{"compound": "bare (-111) surface of the monoclinic polymorph of HfO2", "system": "ordered monolayer of the thiol C12H10S (R-SH → RS* + H*, R = biphenyl-4-yl, H* on a surface anion), 2.29 molecules per nm², 1 per cell", "method": "rev-vdW-DF2", "remark": "this kind of calculation missed its lab check; such changes were mostly too negative", "coating-induced work function change Δφ from the vacuum level shift under flat-band conditions [eV]": -0.67}
{"compound": "bare W(110) substrate", "system": "ordered monolayer of the alcohol C8H18O (R-OH → RO* + ½ H2, R = octyl), 3.54 molecules per nm², 1 per cell", "method": "BEEF-vdW on rev-vdW-DF2 geometries", "remark": "this kind of calculation missed its lab check; such changes were mostly too negative", "overlayer-induced change in work function ΔW [eV]": -1.86}
{"compound": "bare α-Al2O3(0001)", "system": "ordered monolayer of the thiol C12H26S (R-SH → RS* + H*, R = dodecyl, H* on a surface anion), 3.41 molecules per nm², 2 per cell", "method": "r2SCAN+rVV10 on rev-vdW-DF2 geometries", "remark": "this kind of calculation missed its lab check; such changes were mostly too negative", "coating-induced work function change Δφ from the vacuum level shift under flat-band conditions [eV]": 1.13}
{"compound": "bare Cu(111) substrate", "system": "ordered monolayer of the alkyne C14H26 (R-C≡CH → RCC* + ½ H2, R = dodecyl), 3.64 molecules per nm², 1 per cell", "method": "r2SCAN+rVV10 on rev-vdW-DF2 geometries", "remark": "this kind of calculation missed its lab check; such changes were mostly too negative", "overlayer-induced change in work function ΔW [eV]": -1.81}
{"compound": "bare Mo(110)", "system": "ordered monolayer of the thiol C8H18S (R-SH → RS* + ½ H2, R = octyl), 4.77 molecules per nm², 1 per cell", "method": "r2SCAN+rVV10 on rev-vdW-DF2 geometries", "remark": "this kind of calculation missed its lab check; such changes were mostly too negative", "overlayer-induced change in work function ΔW [eV]": -2.14}
{"compound": "bare Ru(0001) substrate", "system": "ordered monolayer of the phosphonic acid C8H19O3P (R-PO(OH)2 → RPO3* + H2, R = octyl), 3.97 molecules per nm², 1 per cell", "method": "rev-vdW-DF2", "remark": "this kind of calculation missed its lab check; such changes were mostly too negative", "overlayer-induced change in work function ΔW [eV]": -1.20}
{"compound": "bare (101)-oriented anatase TiO2 substrate", "system": "ordered monolayer of the thiol C11H24S (R-SH → RS* + H*, R = undecyl, H* on a surface anion), 3.45 molecules per nm², 2 per cell", "method": "BEEF-vdW on rev-vdW-DF2 geometries", "remark": "this kind of calculation missed its lab check; such changes were mostly too negative; protons moved, so the layer isn't quite the equation's product", "coating-induced work function change Δφ from the vacuum level shift under flat-band conditions [eV]": -1.06}
{"compound": "clean Cu2O(111) surface", "system": "ordered monolayer of the alcohol C12H26O (R-OH → RO* + H*, R = dodecyl, H* on a surface anion), 3.23 molecules per nm², 1 per cell", "method": "rev-vdW-DF2", "remark": "this kind of calculation missed its lab check; such changes were mostly too negative; a non-stoichiometric surface may be more stable; protons moved, so the layer isn't quite the equation's product; includes a rearrangement of the surface", "coating-induced work function change Δφ from the vacuum level shift under flat-band conditions [eV]": -1.93}